r2SCAN + SOC gives conduction electrons in LaAl(BO3)2 in R-3 (remark: The electrons are so heavy that they may hop rather than move in bands, which the calculation assumes) an absolute Seebeck coefficient S(T = 300 K) at doping level N = 1e+18 cm⁻³ of -732 μV K⁻¹, an absolute Seebeck coefficient S(T = 300 K) at doping level N = 1e+19 cm⁻³ of -534 μV K⁻¹, an absolute Seebeck coefficient S(T = 300 K) at doping level N = 1e+20 cm⁻³ of -336 μV K⁻¹ and an absolute Seebeck coefficient S(T = 300 K) at doping level N = 1e+21 cm⁻³ of -137 μV K⁻¹. r2SCAN + SOC predicts that p-type transport in cobalt diphosphide in P2_1/c (remark: The undoped crystal's own electrons and holes change the coefficient by 10 μV/K or more up to 10¹⁹ per cm³ at 600 K and up to 10²⁰ at 900 K, and the second set's often at heavier doping and lower temperature too. Those values hang on the gap, and on giving electrons and holes the same relaxation time. r2SCAN usually makes a gap too narrow. HSE06 gives these bands a gap of 0.77 eV) has an absolute Seebeck coefficient S(T = 300 K) at doping level N = 1e+18 cm⁻³ of 475 μV K⁻¹, an absolute Seebeck coefficient S(T = 300 K) at doping level N = 1e+19 cm⁻³ of 283 μV K⁻¹, an absolute Seebeck coefficient S(T = 300 K) at doping level N = 1e+20 cm⁻³ of 137 μV K⁻¹ and an absolute Seebeck coefficient S(T = 300 K) at doping level N = 1e+21 cm⁻³ of 73 μV K⁻¹. r2SCAN + SOC gives conduction electrons in calcium indium sulfide in Cccm an absolute Seebeck coefficient S(T = 300 K) at doping level N = 1e+18 cm⁻³ of -528 μV K⁻¹, an absolute Seebeck coefficient S(T = 300 K) at doping level N = 1e+19 cm⁻³ of -341 μV K⁻¹, an absolute Seebeck coefficient S(T = 300 K) at doping level N = 1e+20 cm⁻³ of -182 μV K⁻¹ and an absolute Seebeck coefficient S(T = 300 K) at doping level N = 1e+21 cm⁻³ of -48 μV K⁻¹. HSE06 + SOC gives conduction electrons in cubic cesium tin bromide an absolute Seebeck coefficient S(T = 300 K) at doping level N = 1e+18 cm⁻³ of -199 μV K⁻¹, an absolute Seebeck coefficient S(T = 300 K) at doping level N = 1e+19 cm⁻³ of -93 μV K⁻¹ and an absolute Seebeck coefficient S(T = 300 K) at doping level N = 1e+20 cm⁻³ of -50 μV K⁻¹. HSE06 + SOC predicts that conduction electrons in Ag2In2TeSe3 in C2 has an absolute Seebeck coefficient S(T = 300 K) at doping level N = 1e+18 cm⁻³ of -197 μV K⁻¹ and an absolute Seebeck coefficient S(T = 300 K) at doping level N = 1e+19 cm⁻³ of -66 μV K⁻¹. r2SCAN + SOC predicts that p-type transport in zirconium triselenide in P2_1/m (remark: The undoped crystal's own electrons and holes change the coefficient by 10 μV/K or more up to 10¹⁸ per cm³ at 600 K and up to 10¹⁹ at 900 K, and the second set's often at heavier doping and lower temperature too. Those values, of which some even have their sign reversed, hang on the gap, and on giving electrons and holes the same relaxation time. r2SCAN usually makes a gap too narrow. HSE06 gives these bands a gap of 0.93 eV) has an absolute Seebeck coefficient S(T = 300 K) at doping level N = 1e+18 cm⁻³ of 522 μV K⁻¹, an absolute Seebeck coefficient S(T = 300 K) at doping level N = 1e+19 cm⁻³ of 326 μV K⁻¹, an absolute Seebeck coefficient S(T = 300 K) at doping level N = 1e+20 cm⁻³ of 146 μV K⁻¹ and an absolute Seebeck coefficient S(T = 300 K) at doping level N = 1e+21 cm⁻³ of 37 μV K⁻¹. r2SCAN + SOC gives holes in Sr6Cu(CN2)2N3 in P21/c (remark: The undoped crystal's own electrons and holes change the coefficient by 10 μV/K or more up to 10¹⁸ per cm³ at 900 K, and the second set's often at heavier doping and lower temperature too. Those values hang on the gap, and on giving electrons and holes the same relaxation time. r2SCAN usually makes a gap too narrow. HSE06 gives these bands a gap of 2.31 eV; The holes are so heavy that they may hop rather than move in bands, which the calculation assumes) an absolute Seebeck coefficient S(T = 300 K) at doping level N = 1e+18 cm⁻³ of 771 μV K⁻¹, an absolute Seebeck coefficient S(T = 300 K) at doping level N = 1e+19 cm⁻³ of 572 μV K⁻¹, an absolute Seebeck coefficient S(T = 300 K) at doping level N = 1e+20 cm⁻³ of 373 μV K⁻¹ and an absolute Seebeck coefficient S(T = 300 K) at doping level N = 1e+21 cm⁻³ of 170 μV K⁻¹. HSE06 + SOC predicts that conduction electrons in calcium metavanadate in C2/m has an absolute Seebeck coefficient S(T = 300 K) at doping level N = 1e+18 cm⁻³ of -739 μV K⁻¹, an absolute Seebeck coefficient S(T = 300 K) at doping level N = 1e+19 cm⁻³ of -542 μV K⁻¹, an absolute Seebeck coefficient S(T = 300 K) at doping level N = 1e+20 cm⁻³ of -352 μV K⁻¹ and an absolute Seebeck coefficient S(T = 300 K) at doping level N = 1e+21 cm⁻³ of -190 μV K⁻¹.